formula	symmetry	functional	result
half-Heusler PtGdSb	-	r2SCAN and HSE06	11 component of the elastic stiffness tensor in Voigt notation 173 GPa; 12 component of the elastic stiffness tensor in Voigt notation 70.5 GPa; 44 component of the elastic stiffness tensor in Voigt notation 46.8 GPa
AlCuBr₄	P4̄2c, #112	r2SCAN+rVV10 and r2SCAN	square of the largest thickness-shear coupling factor k 1.7 %; maximum e31,f 0.10 C/m2; energy-harvesting figure of merit FOM_max 0.22 GPa
CuAg₂PO₄	P1, #1	DFT-r2SCAN	average Ag vibrational frequency ωav 82 cm-1; average Cu vibrational frequency ωav 170 cm-1; average P vibrational frequency ωav 604 cm-1; average O vibrational frequency ωav 474 cm-1
AlSiP	P3m1, #156	DFT-r2SCAN	vibrational free energy at 50 K 59 meV per atom; vibrational free energy at 100 K 57 meV per atom; vibrational free energy at 200 K 49 meV per atom; vibrational free energy at 298 K 32 meV per atom; vibrational free energy at 600 K -57 meV per atom; vibrational free energy at 1000 K -231 meV per atom